First-principles data

| Compound | System | Method | Remark | Result |
|---|---|---|---|---|
| H in place of one Al atom 4.7 Å below the Al-terminated θ-CuAl2(001) surface | H sits at the side of the vacancy, whose formation is included | RPBE on rescaled rev-vdW-DF2 geometries | the same calculation in rev-vdW-DF2 missed its lab check on pure metals | substitution energy (H taken from gaseous ½ H2, Al returned to solid Al) 1.41 eV |
| Ti in place of one Si atom in the top plane of the Si-terminated C54-TiSi2(111) surface | axes a < b < c, Ti relaxes off the site | rev-vdW-DF2 | this method missed its lab check on pure metals; the clean surface is partly reconstructed | substitution energy E$_{sub}$ (Ti on the Si site, elemental solid reference states) 0.89 eV; segregation energy E$_{seg}$ with respect to the same type of site at a depth of 4.4 Å (negative if this site is favoured) 0.10 eV |
| Al-terminated γ-TiAl(110) with one Al atom replaced by Sb at a depth of 2.7 Å | indices of the four-atom cell | RPBE on rescaled rev-vdW-DF2 geometries | the same calculation in rev-vdW-DF2 missed its lab check on pure metals | ΔE$_{sub}$ (Sb from SbH$_{3}$(g) − 3/2 H$_{2}$(g), Al to Al(s)) -0.61 eV; segregation energy E$_{seg}$ with respect to the same type of site at a depth of 5.5 Å (negative if this site is favoured) 0.01 eV |
| Ni-doped Cu(111) (one substitutional dopant, site 4.1 Å below the surface) | - | BEEF-vdW on rescaled rev-vdW-DF2 geometries | the same calculation in rev-vdW-DF2 missed its lab check on pure metals | energy change on replacing one Cu with Ni (solid Cu and ferromagnetic solid Ni reservoirs) -0.06 eV |
| P in place of one Ru atom in the top plane of the Al/Ru-terminated RuAl(110) surface | - | BEEF-vdW on rescaled rev-vdW-DF2 geometries | the same calculation in rev-vdW-DF2 missed its lab check on pure metals | ΔE$_{sub}$ (P from PH$_{3}$(g) − 3/2 H$_{2}$(g), Ru to Ru(s)) -0.73 eV; segregation energy E$_{seg}$ with respect to the same type of site at a depth of 4.2 Å (negative if this site is favoured) -1.67 eV |
| Ga in place of one Al atom in the top plane of the Al(111) surface | - | r²SCAN+rVV10 on rescaled rev-vdW-DF2 geometries | the same calculation in rev-vdW-DF2 missed its lab check on pure metals | ΔE$_{sub}$ (Ga from GaH$_{3}$(g) − 3/2 H$_{2}$(g), Al to Al(s)) -1.59 eV; segregation energy E$_{seg}$ with respect to the same type of site at a depth of 4.7 Å (negative if this site is favoured) -0.21 eV |
| I substituting for one Al atom at a depth of 2.2 Å in Al/Ir-terminated IrAl(110) | - | r²SCAN+rVV10 on rescaled rev-vdW-DF2 geometries | the same calculation in rev-vdW-DF2 missed its lab check on pure metals; metastable, as the impurity lies over 1 eV lower away from the site | E$_{sub}$ (I from HI(g) − ½H$_{2}$(g), Al to Al(s)) 6.93 eV; segregation energy E$_{seg}$ with respect to the same type of site at a depth of 4.4 Å (negative if this site is favoured) -1.30 eV |
| W substituting for one Co atom at a depth of 4.3 Å in Co/Si-terminated CoSi(100) | - | rev-vdW-DF2 | this method missed its lab check on pure metals; the clean slab may be magnetic | E$_{sub}$ (W from W(s), Co to FM Co(s)) 2.44 eV |
| P_Al defect in the topmost plane of the Al-terminated (110) surface of Al$_{3}$Ti | - | rev-vdW-DF2 | this method missed its lab check on pure metals | ΔE$_{sub}$ (P from PH$_{3}$(g) − 3/2 H$_{2}$(g), Al to Al(s)) -1.23 eV; segregation energy E$_{seg}$ with respect to the same type of site at a depth of 5.4 Å (negative if this site is favoured) -0.55 eV |
| Ir on Ta's site in amorphous Ta2N | mean over sites | RPBE on r²SCAN geometries | not checked against measurements; a learned potential made the glass | substitutional formation energy referenced to bulk Ir and bulk Ta 1.27 eV |
| Si-terminated tetragonal WSi$_{2}$(112) with one W atom 5.1 Å below the surface replaced by Cu | - | r²SCAN+rVV10 on rescaled rev-vdW-DF2 geometries | the same calculation in rev-vdW-DF2 missed its lab check on pure metals | substitution energy E$_{sub}$ (Cu on the W site, elemental solid reference states) 2.62 eV |
| one nickel atom incorporated on the platinum sublattice of PtSi at 4.0 Å below the silicon-terminated (011) face | axes b < a < c | rev-vdW-DF2 | this method missed its lab check on pure metals | energy change on replacing one Pt with Ni (solid Pt and ferromagnetic solid Ni reservoirs) 0.31 eV |
| Si-terminated NiSi$_{2}$(111) slab with Zr substituted at one Si site 3.0 Å below the surface | - | r²SCAN+rVV10 on rescaled rev-vdW-DF2 geometries | the same calculation in rev-vdW-DF2 missed its lab check on pure metals | substitution energy E$_{sub}$ (Zr on the Si site, elemental solid reference states) 0.04 eV; segregation energy E$_{seg}$ with respect to the same type of site at a depth of 4.6 Å (negative if this site is favoured) -0.39 eV |
| silver substituting for a single rhodium atom 0.5 Å beneath the silicon-terminated (011) surface of RhSi in the MnP structure | axes b < a < c | RPBE on rescaled rev-vdW-DF2 geometries | the same calculation in rev-vdW-DF2 missed its lab check on pure metals | substitution energy E$_{sub}$ (Ag on the Rh site, elemental solid reference states) 1.69 eV; segregation energy E$_{seg}$ with respect to the same type of site at a depth of 3.3 Å (negative if this site is favoured) -0.44 eV |
| phosphorus replacing one molybdenum atom 2.3 Å below the tetragonal MoSi$_{2}$(110) surface terminated by molybdenum and silicon | P relaxes off the site | r²SCAN+rVV10 on rescaled rev-vdW-DF2 geometries | the same calculation in rev-vdW-DF2 missed its lab check on pure metals; metastable, as a structure with a displaced host atom lies lower | ΔE$_{sub}$ (P from PH$_{3}$(g) − 3/2 H$_{2}$(g), Mo to Mo(s)) 3.92 eV; segregation energy E$_{seg}$ with respect to the same type of site at a depth of 4.6 Å (negative if this site is favoured) -1.11 eV |
| In-doped Ir(111) (one substitutional dopant, site 2.2 Å below the surface) | - | r²SCAN+rVV10 on rescaled rev-vdW-DF2 geometries | the same calculation in rev-vdW-DF2 missed its lab check on pure metals | ΔE$_{sub}$ (In from InH$_{3}$(g) − 3/2 H$_{2}$(g), Ir to Ir(s)) -1.77 eV; segregation energy E$_{seg}$ with respect to the same type of site at a depth of 4.4 Å (negative if this site is favoured) -0.33 eV |
| Sb substituting for one Ni atom at a depth of 1.7 Å in Ni/Si-terminated NiSi(111) | axes b < a < c, Sb relaxes off the site | rev-vdW-DF2 | this method missed its lab check on pure metals; a host atom moved far off its site; metastable, as the impurity lies over 1 eV lower away from the site | energy to replace one nickel atom with antimony, referred to gaseous SbH$_{3}$ less 3/2 H$_{2}$ and to ferromagnetic solid nickel 1.30 eV |
| one germanium atom incorporated on the tantalum sublattice of TaSi$_{2}$ at 3.3 Å below the silicon-terminated (10$\bar{1}$2) face | - | BEEF-vdW on rescaled rev-vdW-DF2 geometries | the same calculation in rev-vdW-DF2 missed its lab check on pure metals; metastable, as a structure with a displaced host atom lies lower | substitution energy E$_{sub}$ (Ge on the Ta site, elemental solid reference states) 4.13 eV; segregation energy E$_{seg}$ with respect to the same type of site at a depth of 4.2 Å (negative if this site is favoured) -0.37 eV |
| Ta-doped Rh(100) (one substitutional dopant, site 3.7 Å below the surface) | - | r²SCAN+rVV10 on rescaled rev-vdW-DF2 geometries | the same calculation in rev-vdW-DF2 missed its lab check on pure metals | substitution energy E$_{sub}$ (Ta on the Rh site, elemental solid reference states) -1.95 eV |
| N in place of one Mo atom 4.4 Å below the Mo(110) surface | N relaxes off the site | rev-vdW-DF2 | this method missed its lab check on pure metals | ΔE$_{sub}$ (N from NH$_{3}$(g) − 3/2 H$_{2}$(g), Mo to Mo(s)) 2.19 eV |
| Ge in place of one Ni atom 4.4 Å below the Ni-terminated δ-Ni2Si(100) surface | axes b < a < c | RPBE on rescaled rev-vdW-DF2 geometries | the same calculation in rev-vdW-DF2 missed its lab check on pure metals; the clean slab may be magnetic | E$_{sub}$ (Ge from Ge(s), Ni to FM Ni(s)) 2.21 eV |
| Ge in place of one Si atom 3.2 Å below the Si-terminated Mo3Si(110) surface | - | RPBE on rescaled rev-vdW-DF2 geometries | the same calculation in rev-vdW-DF2 missed its lab check on pure metals | substitution energy E$_{sub}$ (Ge on the Si site, elemental solid reference states) 0.71 eV |
| B in place of one Co atom in the top plane of the Co/Si-terminated CoSi2(110) surface | - | rev-vdW-DF2 | this method missed its lab check on pure metals | energy to replace one cobalt atom with boron, referred to gaseous BH$_{3}$ less 3/2 H$_{2}$ and to ferromagnetic solid cobalt 0.35 eV; segregation energy E$_{seg}$ with respect to the same type of site at a depth of 3.8 Å (negative if this site is favoured) -0.26 eV |
| Zn-substituted CoAl(110) (one Al replaced in the terminating Al/Co plane) | - | rev-vdW-DF2 | this method missed its lab check on pure metals | substitution energy E$_{sub}$ (Zn on the Al site, elemental solid reference states) 0.97 eV; segregation energy E$_{seg}$ with respect to the same type of site at a depth of 4.1 Å (negative if this site is favoured) -0.24 eV |
| Al in place of one Ti atom 0.2 Å below the TiN(100) surface | - | rev-vdW-DF2 | this method missed its lab check on pure metals | substitution energy E$_{sub}$ (Al on the Ti site, elemental solid reference states) 1.66 eV; segregation energy E$_{seg}$ with respect to the same type of site at a depth of 4.2 Å (negative if this site is favoured) 0.01 eV |
| Al-terminated Al$_{3}$Ta(110) slab with Ag substituted at one Al site 4.0 Å below the surface | - | r²SCAN+rVV10 on rescaled rev-vdW-DF2 geometries | the same calculation in rev-vdW-DF2 missed its lab check on pure metals | substitution energy E$_{sub}$ (Ag on the Al site, elemental solid reference states) 1.51 eV |
| Mo on Ru's site in amorphous Ru46W28N26 | mean over sites | r²SCAN | not checked against measurements; a learned potential made the glass; only 2 sites gave a value | substitutional formation energy referenced to bulk Mo and bulk Ru -0.53 eV |